At the r2SCAN+rVV10 with HSE06 band edges level, Al(Zn) in Mg3ZnSe4 in P-43m, cubic (in the growth that favours it most) shows a charge-state +1 formation energy (EF at the VB maximum) of -2.06 eV, a charge-state 0 formation energy (EF at the VB maximum) of 1.14 eV and a charge-state -1 formation energy (EF at the VB maximum) of 4.70 eV.

At the r2SCAN with HSE06 band edges level, Nd(Cd) in CdZn4Se5 in R3m, rhombohedral (in the growth that favours it most) shows a charge-state +1 formation energy (EF at the VB maximum) of 0.06 eV and a charge-state 0 formation energy (EF at the VB maximum) of 1.95 eV.

At the r2SCAN+rVV10 with HSE06 band edges level, F(Se) in Zr2SeS3 in C2/m, monoclinic (in the growth that favours it most) shows a charge-state +1 formation energy (EF at the VB maximum) of -0.51 eV and a charge-state 0 formation energy (EF at the VB maximum) of 0.82 eV.

According to r2SCAN+rVV10 with HSE06 band edges, C(As) in Al4Sb3As in P-43m, cubic (in the growth that favours it most) has a charge-state 0 formation energy (EF at the VB maximum) of 2.02 eV and a charge-state -1 formation energy (EF at the VB maximum) of 2.11 eV.